Computed values

1. pristine W(110), surface W atom (bonded to 10 W, and to Cl of the adsorbate; level with the adsorbate-free surface's top heavy atom; one of 6 alike) beside reacted PCl3 (split into P (on W) and 3 × Cl (on W)), surface coverage 0.88 nm⁻²: r2SCAN ΔSCF on r2SCAN+rVV10 geometries (remark: its lab check passed, but had no case like this; other products may be lower) W 4f7/2 core-level binding energy (CLBE, Fermi-level reference, aligned to one measured peak) 31.26 eV, binding energy offset of the tungsten 4f7/2 photoemission peak from the substrate's own peak -0.13 eV, initial-state contribution to the W 4f7/2 core-level shift relative to the substrate peak 0.01 eV, ΔBE_final(W 4f7/2) vs. substrate peak -0.14 eV